First-principles data

| Compound | Case | Theory | Remark | Surface stress fxx (x along the 5.06 Å cell edge, tensile > 0) [N/m] | Transverse surface stress (90° to the 5.06 Å cell axis, tensile > 0) [N/m] | Magnitude of the surface shear stress along the 5.06 Å cell edge [N/m] |
|---|---|---|---|---|---|---|
| freestanding Hf0.5Zr0.5O2 membrane with (110) faces and 8 cation layers, derived from the polar oIII polymorph (Pca2_1) | P ∥ c, alt. Hf/Zr planes, O swapped for 2 F on both sides, 3× per side per 37 Å² | r2SCAN+rVV10 | not checked against measurements; it may have no barrier to the lower form; only metastable | -1.00 | -1.64 | 0.00 |
| freestanding ZrO2 membrane with (100) faces and 4 cation layers, derived from the polar oIII polymorph (Pca2_1) | polar c axis, 2 O replaced with F (2 F per O) on each face of a 26 Å² surface cell | r2SCAN+rVV10 | not checked against measurements | 0.40 | -0.45 | 0.75 |